Simulation summary

formula; symmetry; system; method; remark; result
bare cobalt(0001); -; reaction MoO2Cl2 → MoO2Cl* + Cl*, slab cell with a surface area of 0.84 nm²; rev-vdW-DF2//r²SCAN+rVV10; not checked against measurements; annealed-surface reaction energy, separated reactants to adsorbed products -2.68 eV
Gd-doped wurtzite GaN with Gd on 16.7% of cation sites; -; zero stress, single Ga40Gd8N48 SQS, homogeneous polarization switching via the nonpolar h-BN-like phase; PBEsol; "the same calculation in r2SCAN+rVV10 missed its lab check; real films switch at far lower fields"; "theoretical intrinsic coercivity from the steepest slope of the polarization-reversal path, forward 29.4 MV/cm; intrinsic coercive field from max. dE/dP along the path, backward switching 29.1 MV/cm"
(10-14) surface of NiCl2; -; reaction Ni(CH3COO)* + Cl* → Ni vacancy + NiCl(CH3COO)(g) at a top Ni atom (originally bonded to 5 Cl), A = 1.44 nm² per surface cell; ωB97M-V//r²SCAN+rVV10; not checked against measurements; E_des(etch product) 3.35 eV
clean Ge(001)-2×1; -; "reaction Sb (second layer) + Ge (top layer) → Sb (top layer) + Ge (second layer) (direct exchange between the top two layers; the two bonded atoms swap places directly, with no adatom or vacancy to help), 2.56 nm² cell"; HSE06-D3(BJ)//r²SCAN+rVV10; "not checked against measurements; a bare dimer is flat rather than buckled in some state; the reference surface relaxed to a lower form"; ΔE_rxn -0.54 eV
the gas-phase reaction Hf(OtBu)4 + NH3 → Hf(NH2)(OtBu)3 + tBuOH; -; -; PBE0-D3(BJ); -; "transition-state imaginary wavenumber (magnitude) 765 cm⁻¹; length of the N-H bond being cleaved at the first-order saddle point 1.390 angstrom; length of the Hf-O bond being cleaved at the first-order saddle point 2.218 angstrom; dTS(O-H), forming bond 1.125 angstrom; dTS(Hf-N), forming bond 2.239 angstrom"
tetragonal CsCu4Se3; P4/mmm; structure optimized with r2SCAN; r²SCAN + spin-orbit coupling + Boltzmann transport with a constant mean free path; "the same calculation in r2SCAN missed its lab check; so anisotropic that a polycrystal's value can lie far from the mean"; "295 K ordinary Hall coeff. (low field, B along a, − for electrons, + for holes) 11.0 ×10⁻¹⁰ m³/C; 295 K low-field ordinary Hall coefficient (B along c, electrons negative, holes positive) 8.48 ×10⁻¹⁰ m³/C; directional mean of the ordinary Hall coefficient for ωcτ ≪ 1 at 295 K (RH < 0 for electrons) 10.2 ×10⁻¹⁰ m³/C"
diamond cubic Si; -; interstitial N, net spin moment: 1 μB for charge 0, 0 μB for charge -1, metastable defect configuration for charge -1; DD-r²SCAN; such values missed their lab check; "Franck–Condon shift dFC in charge state 0, from the geometry of charge state -1 0.22 eV; Huang–Rhys factor in charge state 0, starting from the geometry of charge state -1 11; effective vibrational energy ħΩ of the charge 0 state along the 0/-1 configuration coordinate 19 meV; Franck–Condon shift dFC in charge state -1, from the geometry of charge state 0 0.13 eV; Huang–Rhys factor in charge state -1, starting from the geometry of charge state 0 8.4; effective vibrational energy ħΩ of the charge -1 state along the 0/-1 configuration coordinate 16 meV"
Rh(acac) + CH3OH → RhH(CH3O)(acac) (oxidative addition, gas phase); -; acac: acetylacetonate; ωB97X-D3(BJ); a ground state's spin is unsure; "activation entropy at 298 K and 1 bar relative to the separated reactants on the singlet surface -188.2 J/(mol K); ZPE(TS) − ΣZPE(isolated reactants) for the singlet path -6.1 kJ/mol"
In-Ga-Zn oxide (amorphous, 2:1:1 metal atomic ratio); -; "In atom (neighbours O at 2.10, 2.12, 2.15, 2.30 and 2.44 Å; nearest metal Ga at 3.16 Å; 4.57 Å from the defect) at an O vacancy (charge +1; the missing O was bonded to 1 In, 1 Ga and 1 Zn; nearest metals Ga at 1.7 Å, In at 1.9 Å, Zn at 2.0 Å, Ga at 3.2 Å and Zn at 3.5 Å)"; r2SCAN; "a learned potential made the glass; this form is never the stable one in HSE06"; "s-like net spin within the atom's PAW radius 0.005 electrons; spin-up minus spin-down p occupancy of the atom's PAW sphere 0.005 electrons; local d spin magnetization in the PAW sphere 0.002 electrons"
Ge dangling bond back-bonded to three Ge atoms near the Al2O3/Ge(001) interface; -; in the germanium, 0.3 Å away from interface 1 with Al2O3, top (001) face; r2SCAN; "one site in one model; one charge is only metastable; includes a wider rearrangement of the stack; the same calculation in HSE06 failed its lab check on Si and SiC"; thermodynamic charge-state transition energy (+1/-1) from the top of the germanium valence band 0.62 eV
cubic NiAl; Pm-3m; suspended (100)-oriented film, 0.72 nm in thickness,, 5 atomic layers, Al-terminated on both sides, T = 300 K, transport along [010]; r2SCAN; "not checked against measurements; a slightly lower magnetic state may exist"; "ballistic conductance per unit width at E − EF = -0.2 eV 8.95 G₀/nm; ballistic conductance per unit width at E − EF = -0.1 eV 9.65 G₀/nm; ballistic conductance per unit width at E − EF = +0.1 eV 12.0 G₀/nm; ballistic conductance per unit width at E − EF = +0.2 eV 12.3 G₀/nm"
the gas-phase dissociative electron attachment e⁻ + tBuSH → StBu⁻ + H; -; parent molecule: tert-butanethiol; ωB97M-V//ωB97X-D3(BJ); not checked against measurements; 0 K thermochemical threshold energy 1.69 eV